Calculated properties

Compound & Functional & Remark & per-atom formation energy [eV atom⁻¹] \\
\hline
Ge$_7$Si$_6$As$_{39}$S$_{48}$ glass & r²SCAN+D3 & a learned potential made the glass & -0.165 \\
amorphous As25Se65.2Te9.8 & r²SCAN+D3 & a learned potential made the glass & 0.023 \\
amorphous Ge25Si6Se69 & r²SCAN+D3 & a learned potential made the glass & -0.217 \\
Ge$_{19}$As$_{14}$Te$_{32.2}$Se$_{34.8}$ glass & r²SCAN+D3 & a learned potential made the glass & -0.032 \\
Si$_{16}$Sb$_{21}$Te$_{56.7}$Se$_{6.3}$ glass & r²SCAN+D3 & a learned potential made the glass & -0.027 \\
52.4Al$_2$O$_3$·38.1Y$_2$O$_3$·9.5SiO$_2$ glass & r2SCAN & a learned potential made the glass & -3.388 \\
Ge$_8$Si$_{11}$Sb$_{25}$Te$_{56}$ glass & r²SCAN+D3 & a learned potential made the glass & 0.019 \\
65Al$_2$O$_3$·22Sc$_2$O$_3$·13La$_2$O$_3$ glass & r2SCAN & a learned potential made the glass & -3.340 \\
As$_{35}$Sb$_{14}$Se$_{51}$ glass & r²SCAN+D3 & a learned potential made the glass & -0.058 \\
Ge$_{26}$As$_{29}$Se$_{16.6}$S$_{28.4}$ glass & r²SCAN+D3 & a learned potential made the glass & -0.098 \\
amorphous Ta45Si41Mg14 oxynitride with 33% N & r2SCAN & a learned potential made the glass & -2.235 \\
amorphous Si43Y34Al23 oxide & r2SCAN & a learned potential made the glass & -3.275 \\
As$_{35}$Te$_{65}$ glass & r²SCAN+D3 & a learned potential made the glass & 0.113 \\
amorphous Ge40Se60 & r²SCAN+D3 & a learned potential made the glass & -0.179 \\
Si$_{14}$As$_{14}$Te$_{72}$ glass & r²SCAN+D3 & a learned potential made the glass & 0.071 \\
amorphous Sb21Ge8Si6Se65 & r²SCAN+D3 & a learned potential made the glass & -0.227 \\
amorphous Ge37Sb6Si6Se36.7Te14.3 & r²SCAN+D3 & a learned potential made the glass & -0.100 \\
amorphous As30Ge19S36.2Se14.8 & r²SCAN+D3 & a learned potential made the glass & -0.124 \\
amorphous Si74La26 oxynitride with 17% N & r2SCAN & a learned potential made the glass & -2.777 \\
amorphous Si58Y37Ti5 oxide & r2SCAN & a learned potential made the glass & -3.249 \\
Ga$_7$As$_{50}$S$_{43}$ glass & r²SCAN+D3 & a learned potential made the glass & -0.117 \\
Si$_{0.95}$Sc$_{0.05}$O$_{1.136}$N$_{0.559}$ glass & r2SCAN & a learned potential made the glass & -2.212 \\
Ge$_{19}$Te$_{11.3}$Se$_{69.7}$ glass & r²SCAN+D3 & a learned potential made the glass & -0.080 \\
amorphous Si65Sr35 oxide & r2SCAN & a learned potential made the glass & -3.069 \\